Simulation summary

## Cs single atom on pristine GaSe monolayer, free-standing, in its adsorbed configuration
r2SCAN+rVV10 results
remark: the spin state depends on the k-mesh
Hirshfeld magnetic moment of Cs: 0.03 μB
total magnetisation: 1 μB